DFT results

We ran r2SCAN on SrGaGe (space group P63/mmc) and found that its modulus of rigidity (G) is 40 GPa and its modulus of elasticity is 95 GPa. We ran r2SCAN on Pt2Sc2O7 (space group Fd-3m) and found that its modulus of rigidity (G) is 116 GPa and its modulus of elasticity is 297 GPa. We ran r2SCAN on Mo (space group Im-3m) and found that its modulus of rigidity (G) is 127 GPa and its modulus of elasticity is 330 GPa. Experiment gives Mo (Im-3m) a shear modulus of 125.6 GPa and a Young's modulus of 343 GPa (298 K, wire). We ran r2SCAN on CuAl2-type Ta2Ni (space group I4/mcm) and found that its modulus of rigidity (G) is 98 GPa and its modulus of elasticity is 258 GPa. When Ho(TeO3)Cl (space group Pnma) is calculated with r2SCAN+rVV10, the modulus of rigidity (G) is 18 GPa and the modulus of elasticity is 49 GPa. When CaLa2Ag4Al7 (space group Immm) is calculated with r2SCAN, the modulus of rigidity (G) is 45.2 GPa and the modulus of elasticity is 113 GPa. We ran r2SCAN on Ag6ZnAl (space group P-6m2) and found that its modulus of rigidity (G) is 24 GPa and its modulus of elasticity is 66 GPa. When Mg3MoN4 (space group I-42m) is calculated with r2SCAN, the modulus of rigidity (G) is 65 GPa and the modulus of elasticity is 167 GPa. We ran r2SCAN+U+rVV10 on NaCu3F7 (space group C2/c) and found that its modulus of rigidity (G) is 32 GPa and its modulus of elasticity is 84 GPa. When K3Au3As2 (space group R-3m) is calculated with r2SCAN+rVV10, the modulus of rigidity (G) is 11.9 GPa and the modulus of elasticity is 31.5 GPa. We ran r2SCAN on beta-sodium aluminate and found that its modulus of rigidity (G) is 47 GPa and its modulus of elasticity is 119 GPa. We ran r2SCAN on K3O(NO2) (space group I4cm) and found that its modulus of rigidity (G) is 13 GPa and its modulus of elasticity is 33 GPa. When CuNbF6 (space group R-3) is calculated with r2SCAN+rVV10, the modulus of rigidity (G) is 15 GPa and the modulus of elasticity is 38 GPa. We ran r2SCAN on Sc3CoP2 (space group Pnma) and found that its modulus of rigidity (G) is 73 GPa and its modulus of elasticity is 181 GPa. When Bi4MnFe3O12 (space group P1) is calculated with r2SCAN+U, the modulus of rigidity (G) is 46 GPa and the modulus of elasticity is 120 GPa. We ran r2SCAN on gadolinium stannate (Gd2Sn2O7) (space group Fd-3m) and found that its modulus of rigidity (G) is 99 GPa and its modulus of elasticity is 251 GPa.